{"formula": "Sb_Si defect 2.8 Å beneath the Si/Ti-terminated (131) surface of C54 TiSi2", "case": "cell edges a₀ < b₀ < c₀", "xc": "r²SCAN+rVV10 on rescaled rev-vdW-DF2 geometries", "remark": "the same calculation in rev-vdW-DF2 missed its lab check on pure metals", "substitution energy (Sb taken from gaseous SbH3 minus 3/2 H2, Si returned to solid Si) [eV]": -0.21, "segregation energy (from the like site 4.6 Å deep, negative if this site is favored) [eV]": 0.09}